[DFT (r2SCAN)] θ-aluminum(III) oxide (C2/m), H_{i}–Vac_{Al}, charge -2, Cs symmetry, atom: the defect's H, with 1 O as neighbours: on-site force constant along the stiffest axis (all other atoms fixed) = 47.4 eV/Å², self-force constant along the middle principal axis with the rest of the lattice frozen = 2.92 eV/Å², on-site IFC (softest axis, other atoms fixed) = 1.28 eV/Å², ΔZPE (H − D, harmonic approximation) = 89 meV
[DFT (r2SCAN)] ferroelectric orthorhombic hafnium(IV) oxide, Ti_{Hf}–Si_{Hf}, charge -1, C1 symmetry, atom: the defect's Si, with 6 O as neighbours: on-site force constant along the stiffest axis (all other atoms fixed) = 27.4 eV/Å², self-force constant along the middle principal axis with the rest of the lattice frozen = 17.6 eV/Å², on-site IFC (softest axis, other atoms fixed) = 15.3 eV/Å²
[DFT (r2SCAN)] zinc-blende boron monoarsenide, Vac_{B}–C_{As}, charge 0, C3v symmetry, atom: the defect's C, with 3 B as neighbours (remark: a nearby empty level may soften the modes too much; another spin is lower in r2SCAN): on-site force constant along the stiffest axis (all other atoms fixed) = 23.5 eV/Å², self-force constant along the middle principal axis with the rest of the lattice frozen = 23.3 eV/Å², on-site IFC (softest axis, other atoms fixed) = 12.6 eV/Å²
[DFT (r2SCAN)] wurtzite zinc monoxide (P6_3mc), N_{O}–Cu_{Zn}, charge -1, C3v symmetry, atom: the defect's N, with 1 Cu and 3 Zn as neighbours: on-site force constant along the stiffest axis (all other atoms fixed) = 17.1 eV/Å², self-force constant along the middle principal axis with the rest of the lattice frozen = 17.0 eV/Å², on-site IFC (softest axis, other atoms fixed) = 16.8 eV/Å²
[DFT (r2SCAN)] wurtzite aluminium nitride (P6_3mc), Be_{Al}–B_{Al}, charge 0, C1 symmetry, atom: the defect's Be, with 3 N as neighbours: on-site force constant along the stiffest axis (all other atoms fixed) = 15.0 eV/Å², self-force constant along the middle principal axis with the rest of the lattice frozen = 14.5 eV/Å², on-site IFC (softest axis, other atoms fixed) = 8.58 eV/Å²
[DFT (r2SCAN)] zinc-blende indium monophosphide, N_{P}–Cd_{In}, charge -1, C3v symmetry, atom: the defect's N, with 3 In and 1 Cd as neighbours: on-site force constant along the stiffest axis (all other atoms fixed) = 11.1 eV/Å², self-force constant along the middle principal axis with the rest of the lattice frozen = 11.1 eV/Å², on-site IFC (softest axis, other atoms fixed) = 7.48 eV/Å²
[DFT (r2SCAN)] cubic zinc monosulfide, H_{i}–Cl_{S}, charge 0, C2v symmetry, atom: the defect's H, with 2 Zn as neighbours: on-site force constant along the stiffest axis (all other atoms fixed) = 9.88 eV/Å², self-force constant along the middle principal axis with the rest of the lattice frozen = 2.80 eV/Å², on-site IFC (softest axis, other atoms fixed) = 1.77 eV/Å², ΔZPE (H − D, harmonic approximation) = 57 meV
[DFT (r2SCAN)] diamond-cubic germanium (Fd-3m), S_{Ge}–B_{Ge}, at the measured lattice, charge +1, C3v symmetry, atom: the defect's S, with 3 Ge as neighbours: on-site force constant along the stiffest axis (all other atoms fixed) = 6.85 eV/Å², self-force constant along the middle principal axis with the rest of the lattice frozen = 6.85 eV/Å², on-site IFC (softest axis, other atoms fixed) = 4.05 eV/Å²
[DFT (r2SCAN)] rutile germanium(IV) oxide, N_{O}–N_{O}, charge +2, C1 symmetry, atom: the other of the defect's two N, with 1 N and 1 Ge as neighbours: on-site force constant along the stiffest axis (all other atoms fixed) = 67.8 eV/Å², self-force constant along the middle principal axis with the rest of the lattice frozen = 29.4 eV/Å², on-site IFC (softest axis, other atoms fixed) = 10.7 eV/Å²
[DFT (r2SCAN)] 2H-WSe2 (P63/mmc), N on Se's site next to a vacancy of Se, 2H polytype, at the measured lattice, charge 0, C1 but nearly C3v symmetry, atom: the defect's N, with 3 W as neighbours: on-site force constant along the stiffest axis (all other atoms fixed) = 24.5 eV/Å², self-force constant along the middle principal axis with the rest of the lattice frozen = 24.2 eV/Å², on-site IFC (softest axis, other atoms fixed) = 8.95 eV/Å²
[DFT (r2SCAN)] ordered Hf0.5Zr0.5O2 (Pc), Sc_{Hf}–N_{O}, polar orthorhombic phase, Hf and Zr in alternate (001) planes, charge 0, at a 3-fold site of O, C1 symmetry, atom: the defect's N, with 1 O, 1 Hf, 1 Sc and 2 Zr as neighbours: on-site force constant along the stiffest axis (all other atoms fixed) = 23.2 eV/Å², self-force constant along the middle principal axis with the rest of the lattice frozen = 16.0 eV/Å², on-site IFC (softest axis, other atoms fixed) = 8.04 eV/Å²
[DFT (r2SCAN)] 4H-carborundum (P6_3mc), Cl_{C}–As_{Si}, 4H polytype, charge +1, Cs symmetry, atom: the defect's Cl, with 3 Si and 1 As as neighbours: on-site force constant along the stiffest axis (all other atoms fixed) = 12.2 eV/Å², self-force constant along the middle principal axis with the rest of the lattice frozen = 11.3 eV/Å², on-site IFC (softest axis, other atoms fixed) = 8.17 eV/Å²
[DFT (r2SCAN)] cuprite (red copper oxide), point defect H_{i}, charge +1, Cs symmetry, atom: the defect's H, with 1 O as neighbours (remark: the structure may be metastable in r2SCAN): on-site force constant along the stiffest axis (all other atoms fixed) = 41.0 eV/Å², self-force constant along the middle principal axis with the rest of the lattice frozen = 2.74 eV/Å², on-site IFC (softest axis, other atoms fixed) = 2.55 eV/Å², ΔZPE (H − D, harmonic approximation) = 89 meV
[DFT (r2SCAN)] cubic yttrium sesquioxide, H_{i}–N_{O}, charge 0, C1 symmetry, atom: the defect's N, with 1 H and 4 Y as neighbours: on-site force constant along the stiffest axis (all other atoms fixed) = 43.8 eV/Å², self-force constant along the middle principal axis with the rest of the lattice frozen = 14.6 eV/Å², on-site IFC (softest axis, other atoms fixed) = 8.77 eV/Å²
[DFT (r2SCAN)] diamond (carbon), H_{i}–N_{C}, charge +1, C3v symmetry, atom: the defect's H, with 1 N and 1 C as neighbours: on-site force constant along the stiffest axis (all other atoms fixed) = 24.5 eV/Å², self-force constant along the middle principal axis with the rest of the lattice frozen = 4.64 eV/Å², on-site IFC (softest axis, other atoms fixed) = 4.60 eV/Å², ΔZPE (H − D, harmonic approximation) = 86 meV
[DFT (r2SCAN)] diamond cubic Si (Fd-3m), Sn on Si's site next to interstitial C, charge -1, Cs symmetry, atom: the defect's C, with 3 Si as neighbours (remark: the defect has a further local mode, which wasn't calculated): on-site force constant along the stiffest axis (all other atoms fixed) = 39.4 eV/Å², self-force constant along the middle principal axis with the rest of the lattice frozen = 25.2 eV/Å², on-site IFC (softest axis, other atoms fixed) = 1.94 eV/Å²